Formula; Space group; Functional; Result
CdTb2Ge2; P4/mbm; r2SCAN meta-GGA; "interband imaginary permittivity ε″ at 3 eV 21; interband imaginary permittivity ε″ at 5 eV 8.2"
Zn2CuRh; I4/mmm; r2SCAN meta-GGA; "interband imaginary permittivity ε″ at 0.5 eV 28; interband imaginary permittivity ε″ at 0.75 eV 28; interband imaginary permittivity ε″ at 1 eV 22; interband imaginary permittivity ε″ at 1.25 eV 16; interband imaginary permittivity ε″ at 1.5 eV 15; interband imaginary permittivity ε″ at 2 eV 12"
Ba2BiMnO6; Fm-3m; r2SCAN+U; "interband imaginary permittivity ε″ at 3 eV 1.5; interband imaginary permittivity ε″ at 5 eV 2.0"
In2AgSr; R3m; r2SCAN meta-GGA; "interband imaginary permittivity ε″ at 0.5 eV 28; interband imaginary permittivity ε″ at 0.75 eV 28; interband imaginary permittivity ε″ at 1 eV 24; interband imaginary permittivity ε″ at 1.25 eV 20; interband imaginary permittivity ε″ at 1.5 eV 22; interband imaginary permittivity ε″ at 2 eV 12"
Zn4Rh5Mg; P4/mmm; r2SCAN meta-GGA; "interband imaginary permittivity ε″ at 0.5 eV 49; interband imaginary permittivity ε″ at 0.75 eV 21; interband imaginary permittivity ε″ at 1 eV 16; interband imaginary permittivity ε″ at 1.25 eV 9.9; interband imaginary permittivity ε″ at 1.5 eV 8.0; interband imaginary permittivity ε″ at 2 eV 9.6"
GaVTi2; P4/mmm; r2SCAN meta-GGA; "interband imaginary permittivity ε″ at 3 eV 20; interband imaginary permittivity ε″ at 5 eV 8.5"
AuHf3; Pm-3n; r2SCAN meta-GGA; "interband imaginary permittivity ε″ at 3 eV 11; interband imaginary permittivity ε″ at 5 eV 5.7"
Zn7Ir5Ca; Imm2; r2SCAN meta-GGA; "interband imaginary permittivity ε″ at 3 eV 10; interband imaginary permittivity ε″ at 5 eV 7.3"
ZnPtY; P-62m; r2SCAN meta-GGA; "interband imaginary permittivity ε″ at 3 eV 10; interband imaginary permittivity ε″ at 5 eV 5.9"
PtPd2Nb; I4/mmm; r2SCAN meta-GGA; "interband imaginary permittivity ε″ at 3 eV 39; interband imaginary permittivity ε″ at 5 eV 7.9"
CoFe4Ti5; P4/mmm; r2SCAN meta-GGA; "interband imaginary permittivity ε″ at 0.5 eV 39; interband imaginary permittivity ε″ at 0.75 eV 27; interband imaginary permittivity ε″ at 1 eV 20; interband imaginary permittivity ε″ at 1.25 eV 21; interband imaginary permittivity ε″ at 1.5 eV 24; interband imaginary permittivity ε″ at 2 eV 29"
MgTi5Rh6; Immm; r2SCAN meta-GGA; "interband imaginary permittivity ε″ at 0.5 eV 67; interband imaginary permittivity ε″ at 0.75 eV 33; interband imaginary permittivity ε″ at 1 eV 24; interband imaginary permittivity ε″ at 1.25 eV 19; interband imaginary permittivity ε″ at 1.5 eV 18; interband imaginary permittivity ε″ at 2 eV 15"
AlCoY2; P4/mmm; r2SCAN meta-GGA; "interband imaginary permittivity ε″ at 0.5 eV 23; interband imaginary permittivity ε″ at 0.75 eV 39; interband imaginary permittivity ε″ at 1 eV 24; interband imaginary permittivity ε″ at 1.25 eV 14; interband imaginary permittivity ε″ at 1.5 eV 16; interband imaginary permittivity ε″ at 2 eV 21"
Ti6Al2C; Fm-3m; r2SCAN meta-GGA; "interband imaginary permittivity ε″ at 3 eV 13; interband imaginary permittivity ε″ at 5 eV 5.3"
Au2V; Immm; r2SCAN meta-GGA; "interband imaginary permittivity ε″ at 0.5 eV 42; interband imaginary permittivity ε″ at 0.75 eV 25; interband imaginary permittivity ε″ at 1 eV 23; interband imaginary permittivity ε″ at 1.25 eV 22; interband imaginary permittivity ε″ at 1.5 eV 22; interband imaginary permittivity ε″ at 2 eV 20"
CsCl-type RuYb; -; r2SCAN meta-GGA; "interband imaginary permittivity ε″ at 3 eV 8.8; interband imaginary permittivity ε″ at 5 eV 13"